LiInS2 (Pmc21) was studied in the Wannier-Mott model (on r²SCAN's masses and permittivity), where its exciton Bohr radius (Wannier-Mott model) equals 13.1 Å and its Wannier-Mott exciton binding energy equals 0.118 eV.
F6Rb2Th (P-62m) (wavelength: 1064) was studied in at 1064 nm, r²SCAN carried to HSE06's gap by Miller's rule, where its effective nonlinear coefficient d_eff at 1064 nm in the optimum phase-matching direction equals 0.26 pm/V, its d_eff²/n³ for phase-matched SHG at 1064 nm equals 0.02 pm²/V², its orientationally averaged second-order non-linear coefficient d for a 1064 nm pump equals 0.24 pm/V and its max. d_SHG (all polarizations parallel, λ = 1064 nm) equals 0.35 pm/V.